r²SCAN gives orthorhombic PdK2O2 in Immm a density of 4.47 g/cm³, an energy above competing phases of -74 meV/atom and a cohesive energy of 3.48 eV/atom. Experimentally, it has a density of 4.44 g/cm³ (X-ray density, X-ray diffraction).

r²SCAN+rVV10 predicts that rock-salt MgS in Fm-3m has a density of 2.68 g/cm³, an energy above competing phases of -846 meV/atom and a cohesive energy of 4.15 eV/atom. Experimentally, it has a density of 2.68 g/cm³ (cubic, 298 K) and a cohesive energy of 739 kJ/mol (heats of formation).

r²SCAN+rVV10 predicts that rhombohedral Y4BSe3 in R-3m has a density of 5.49 g/cm³, an energy above competing phases of 121 meV/atom, a cohesive energy of 5.58 eV/atom and a states at Fermi level of 0.48 per eV per atom.

r²SCAN+rVV10 predicts that cubic AgY in Pm-3m has a density of 6.96 g/cm³, a cohesive energy of 4.07 eV/atom and a states at Fermi level of 0.554 per eV per atom.

r²SCAN predicts that chalcopyrite AgGaS2 in I-42d has a density of 4.66 g/cm³, an energy above competing phases of -71 meV/atom and a cohesive energy of 3.54 eV/atom. Experiment gives AgGaS2 (I-42d) a density of 4.72 g/cm³ (chalcopyrite, X-ray).

r²SCAN predicts that rhombohedral Co9Sc2Th in R-3m has a density of 8.46 g/cm³, an energy above competing phases of 9 meV/atom, a cohesive energy of 4.88 eV/atom and a states at Fermi level of 0.87 per eV per atom.

r²SCAN+rVV10 gives CaCd3Se4 in I-42m a density of 4.81 g/cm³, an energy above competing phases of 105 meV/atom and a cohesive energy of 3.15 eV/atom.

r²SCAN+D4 predicts that rhombohedral As8Se3 in R-3m has a density of 5.53 g/cm³, an energy above competing phases of 25 meV/atom and a states at Fermi level of 0.09 per eV per atom.

r²SCAN+rVV10 gives orthorhombic bismuth vanadate in Pnna a density of 7.07 g/cm³, an energy above competing phases of 63 meV/atom and a cohesive energy of 5.26 eV/atom. When BiVO4 (pucherite, Pbcn) is measured, the density is 6.57 g/cm³.

r²SCAN predicts that trigonal cadmium metaarsenate in P-31m has a density of 5.95 g/cm³, an energy above competing phases of -77 meV/atom and a cohesive energy of 4.02 eV/atom.

r²SCAN predicts that Sr2RhO4 in I4/mmm has a density of 5.94 g/cm³, an energy above competing phases of 12 meV/atom, a cohesive energy of 5.12 eV/atom and a states at Fermi level of 0.30 per eV per atom.

r²SCAN+rVV10 predicts that monoclinic GaZn2AgSe2S2 in Cm has a density of 5.02 g/cm³, an energy above competing phases of 66 meV/atom and a cohesive energy of 3.32 eV/atom.

r²SCAN+U predicts that Lu2Mn2O7 in Fd-3m has a density of 8.04 g/cm³ and an energy above competing phases of -66 meV/atom.

r²SCAN+rVV10 gives rhabdophane-type samarium phosphate a density of 4.57 g/cm³ and an energy above competing phases of 56 meV/atom.

r²SCAN predicts that CdGaPS in R3m has a density of 4.52 g/cm³, an energy above competing phases of 39 meV/atom and a cohesive energy of 3.19 eV/atom.

r²SCAN+rVV10 gives diindium pentatelluride(I) a density of 5.87 g/cm³, an energy above competing phases of -6 meV/atom and a cohesive energy of 2.85 eV/atom.

r²SCAN predicts that Y2OS2 in P21/c has a density of 4.43 g/cm³, an energy above competing phases of 12 meV/atom and a cohesive energy of 6.34 eV/atom.

r²SCAN gives orthorhombic ZnLaCsTe3 in Cmcm a density of 5.01 g/cm³, an energy above competing phases of -5 meV/atom and a cohesive energy of 3.52 eV/atom. In the lab, it shows a density of 5.248 g/cm³ (orthorhombic, 153 K, calculated from X-ray cell).

r²SCAN+rVV10 gives cubic PtSrAs in P2_13 a density of 8.40 g/cm³, an energy above competing phases of 52 meV/atom, a cohesive energy of 4.81 eV/atom and a states at Fermi level of 0.16 per eV per atom.

HSE predicts that MgCd7O8 in P3m1 has a density of 6.22 g/cm³ and an energy above competing phases of 33 meV/atom.

r²SCAN+rVV10 predicts that monoclinic Y2PbTe4 in P2/m has a density of 6.02 g/cm³, an energy above competing phases of 35 meV/atom and a cohesive energy of 4.42 eV/atom.

rev-vdW-DF2 predicts that tetragonal La2O in P4/mmm has a density of 7.20 g/cm³, an energy above competing phases of 31 meV/atom and a states at Fermi level of 1.04 per eV per atom.

r²SCAN+rVV10 predicts that tetragonal ZnHgMg2S4 in I-42m has a density of 4.12 g/cm³, an energy above competing phases of 46 meV/atom and a cohesive energy of 3.40 eV/atom.

r²SCAN gives ZrVW in Imma a density of 10.33 g/cm³, an energy above competing phases of 11 meV/atom, a cohesive energy of 6.18 eV/atom and a states at Fermi level of 1.17 per eV per atom.